rev-vdW-DF2//r2SCAN+rVV10 gives the reaction AlCH3(g) + H* → AlH(CH3)* (insertion in a surface bond) at a surface C atom at a step's edge on 4H-SiC(0001) with bilayer steps and an adsorbed H layer (2.62 nm² supercell) (remark: not checked against measurements) an E_ads of the unreacted molecule (negative = bound) of -0.28 eV and an E(product) − E(separated reactants) of -1.18 eV.